Calculated properties

* Bi2Sb4O8S [P-1]: r2SCAN meta-GGA (remark: doubtful: the cell and its end members may not have kept one structure) mixing enthalpy with respect to R-3 Bi6O8S and R-3 Sb6O8S -12.99 meV atom⁻¹